Ba2 Cs1 H5 I2 Na2 (space group I4/mmm) by r2SCAN -> calculated energy band gap 3.5 eV